Calculated properties

tetragonal Cs2CdH4 (I4/mmm) was studied in WC, where its elastic stiffness coefficient c13 equals 8.49 GPa, its elastic stiffness coefficient c33 equals 30.18 GPa, its elastic stiffness coefficient c44 equals 7.40 GPa, its Hill-averaged Poisson ratio equals 0.229, its longitudinal wave speed c_L in a polycrystal equals 2.698 km/s and its transverse wave speed c_T in a polycrystalline solid equals 1.599 km/s. rhombohedral MgCdSeTe (R3m) was studied in PBEsol, where its elastic stiffness coefficient c13 equals 28.47 GPa, its elastic stiffness coefficient c33 equals 65.67 GPa, its elastic stiffness coefficient c44 equals 11.69 GPa, its Hill-averaged Poisson ratio equals 0.352, its longitudinal wave speed c_L in a polycrystal equals 3.595 km/s and its transverse wave speed c_T in a polycrystalline solid equals 1.718 km/s. Within r2SCAN, tetragonal Sc2PSe (P4/mmm) is found to have an elastic stiffness coefficient c13 of 31.33 GPa, an elastic stiffness coefficient c33 of 231.8 GPa, an elastic stiffness coefficient c44 of 51.35 GPa, a Hill-averaged Poisson ratio of 0.224, a longitudinal wave speed c_L in a polycrystal of 6.606 km/s and a transverse wave speed c_T in a polycrystalline solid of 3.938 km/s. trigonal SrInSiH (P3m1) was studied in PBEsol, where its elastic stiffness coefficient c13 equals 22.81 GPa, its elastic stiffness coefficient c33 equals 53.07 GPa, its elastic stiffness coefficient c44 equals 36.30 GPa, its Hill-averaged Poisson ratio equals 0.204, its longitudinal wave speed c_L in a polycrystal equals 4.516 km/s and its transverse wave speed c_T in a polycrystalline solid equals 2.753 km/s. Within PBEsol, Ca2TeF2 (I4/mmm) is found to have an elastic stiffness coefficient c13 of 34.29 GPa, an elastic stiffness coefficient c33 of 98.68 GPa, an elastic stiffness coefficient c44 of 24.23 GPa, a Hill-averaged Poisson ratio of 0.277, a longitudinal wave speed c_L in a polycrystal of 4.851 km/s and a transverse wave speed c_T in a polycrystalline solid of 2.694 km/s. Within HSE06, tetragonal MoRuNi2 (I-4m2) is found to have an elastic stiffness coefficient c13 of 232.0 GPa, an elastic stiffness coefficient c33 of 415.6 GPa, an elastic stiffness coefficient c44 of 144.4 GPa, a Hill-averaged Poisson ratio of 0.320, a longitudinal wave speed c_L in a polycrystal of 6.415 km/s and a transverse wave speed c_T in a polycrystalline solid of 3.298 km/s. Within PBEsol, ScRhIr2 (P4/mmm) is found to have an elastic stiffness coefficient c13 of 199.3 GPa, an elastic stiffness coefficient c33 of 346.3 GPa, an elastic stiffness coefficient c44 of 168.0 GPa, a Hill-averaged Poisson ratio of 0.291, a longitudinal wave speed c_L in a polycrystal of 5.253 km/s and a transverse wave speed c_T in a polycrystalline solid of 2.850 km/s. Within PBEsol, Ti2Pt2PbSi (R3m) is found to have an elastic stiffness coefficient c13 of 105.4 GPa, an elastic stiffness coefficient c33 of 235.5 GPa, an elastic stiffness coefficient c44 of 56.19 GPa, a Hill-averaged Poisson ratio of 0.328, a longitudinal wave speed c_L in a polycrystal of 4.613 km/s and a transverse wave speed c_T in a polycrystalline solid of 2.333 km/s.